Simulation summary

According to PBE, Sn7Pd3Sb2 (P3m1, no. 156) has an E_form of -0.3 eV atom⁻¹.
According to r2SCAN, BeNaH3 (P2_12_12_1, no. 19) has an E_form of -0.3 eV atom⁻¹.
According to r²SCAN+rVV10, MnVO7S (P2_1, no. 4) has an E_form of -2.0 eV atom⁻¹.
At the r²SCAN+D4 level, AuHgSI (P2_1/m, no. 11) shows an E_form of -0.2 eV atom⁻¹.